First-principles data

formula & symmetry & case & functional & remark & ΔE_sub [eV] \\
\hline
Cu2ZnGeTe4 & I-4 & Ca substituting for Zn, 1 in 4 & DFT-PBEsol & - & -1.08 \\
chalcopyrite cadmium silicon arsenide & - & Hg_Cd defect, 1 out of 10 & DFT-HSE06 & doubtful: it includes the strain energy of another functional's geometry & 0.53 \\
TaRh₇ & Fm3̄m, no. 225 & Fe_Rh defect (next to 12 Rh), 1 out of 28 & PET-OMat-S (machine-learned potential) & - & -0.02 \\
rubidium chloride (RbCl) & R3m, no. 160 & Cs_Rb defect (site 1 of 2), 1 out of 14 & r²SCAN+D4 & - & 0.01 \\
AlB2-type molybdenum diboride & - & Se_B defect, 1 out of 16 & PET-MAD-S 1.6 (machine-learned potential) & - & 4.59 \\
In5Al3P3As5 & Pm & Te substituting for As (site 5 of 5), 1 in 10 & PET-OMat-S+D3(BJ) (machine-learned potential) & - & 0.32 \\
Ga₆P₅As & P4̄m2, no. 115 & S_P defect (site 3 of 3), 1 out of 20 & DFT-r2SCAN & - & 0.76 \\
Nb5Si3 & Fmmm & Ge substituting for Si (9-fold site), 1 in 12 & DFT-r2SCAN & - & 0.62 \\
silver(III) oxide (Ag₂O₃) & Fdd2, no. 43 & Pb_Ag defect, 1 out of 12 & DFT-HSE06 & doubtful: it includes the strain energy of another functional's geometry & -2.37 \\
TbCu₄In & F4̄3m, no. 216 & Ag_Cu defect, 1 out of 16 & DFT-PBEsol & - & 0.21 \\
CaCu₂Si & P6₃/mmc, no. 194 & Zn_Cu defect, 1 out of 16 & r²SCAN+D3(BJ) & - & 0.17 \\
ScCd₃InO₆ & R3m, no. 160 & Na_Cd defect (site 2 of 3), 1 out of 12 & DFT-PBEsol & - & 0.71 \\
SrFe₂P₄ & I4/mmm, no. 139 & Se_P defect, 1 out of 16 & DFT-PBEsol & - & 0.87 \\
NbW3Mo2 & P4/mmm & Hf substituting for W (next to 8 W), 1 in 12 & DFT-PBEsol & - & -0.05 \\
IrNiCu₂Al₄ & Cmm2, no. 35 & Pt_Ir defect, 1 out of 4 & SevenNet-l3i5 (machine-learned potential) & - & 0.15 \\
Cs₃Li₂Br₅ & Cm, no. 8 & I_Br defect (3-fold site), 1 out of 15 & DFT-HSE06 & - & 0.66 \\